C34H26O4 (P-1) by r²SCAN+rVV10 -> theoretical direct band gap 1.24 eV